Calculated properties

* Rb2Na2SeTe (space group P4mm), on the lattice of Cs2Na2SeTe: DFT-HSE06 average nearest-neighbor distance ⟨d_NN⟩ 3.301 Å, average distance from the Rb site to its 9 nearest neighbors 3.846 Å
* orthorhombic InAl2BAs4 (space group Amm2), using the InAl2BP4 cell parameters: DFT-r2SCAN average nearest-neighbor distance ⟨d_NN⟩ 2.223 Å, d_avg (As site to first-shell neighbours) 2.297 Å
* tetragonal phosphonium bromide (space group P4/nmm), [100]–[001] shear strain: +3%: HSE06+D3 average nearest-neighbor distance ⟨d_NN⟩ 1.595 Å, distance from bromine to the closest atom in its first coordination shell 2.568 Å, maximum first-shell Br–neighbour separation r_max 2.684 Å
* cubic CaSiO3 perovskite (space group Pm-3m), +2% uniaxial strain along [001], other dimensions held: DFT-r2SCAN average nearest-neighbor distance ⟨d_NN⟩ 1.941 Å, distance from calcium to the closest atom in its first coordination shell 2.525 Å, maximum first-shell Ca–neighbour separation r_max 2.550 Å
* rhombohedral GeSi3 (space group R-3), +1% axial strain along [0001] at fixed cross-section: DFT-r2SCAN average nearest-neighbor distance ⟨d_NN⟩ 2.346 Å, distance from germanium to the closest atom in its first coordination shell 2.433 Å, maximum first-shell Ge–neighbour separation r_max 2.452 Å
* HgTaPd (space group P4/nmm), on the lattice of HgHfPd: DFT-PBEsol average nearest-neighbor distance ⟨d_NN⟩ 2.812 Å, average distance from the Ta site to its 14 nearest neighbors 3.016 Å
* tetragonal W5Cu (space group P4/mmm), using the Nb5Cu cell parameters: DFT-r2SCAN average nearest-neighbor distance ⟨d_NN⟩ 2.792 Å, average distance from the W site to its 14 nearest neighbors 3.001 Å
* trigonal Ga2NP (space group P3m1), using the Ga2NAs cell parameters: DFT-r2SCAN average nearest-neighbor distance ⟨d_NN⟩ 2.120 Å, average distance from the P site to its 4 nearest neighbors 2.323 Å
* Lu3CuO6 (space group P-1), +3% uniaxial strain along [100], other dimensions held: DFT-HSE06 average nearest-neighbor distance ⟨d_NN⟩ 2.016 Å, distance from oxygen to the closest atom in its first coordination shell 1.834 Å, maximum first-shell O–neighbour separation r_max 2.269 Å
* InGaI6 (space group C2), on the lattice of InGaAt6: r²SCAN+D3(BJ) average nearest-neighbor distance ⟨d_NN⟩ 2.835 Å, average distance from the I site to its 2 nearest neighbors 2.884 Å
* monoclinic Zr3Ti3C4 (space group C2), using the Zr3Mo3C4 cell parameters: DFT-r2SCAN average nearest-neighbor distance ⟨d_NN⟩ 2.165 Å, average distance from the Ti site to its 4 nearest neighbors 2.188 Å
* cubic TaCoSn (space group F-43m), using the VCoSn cell parameters: DFT-r2SCAN average nearest-neighbor distance ⟨d_NN⟩ 2.496 Å, average distance from the Ta site to its 4 nearest neighbors 2.496 Å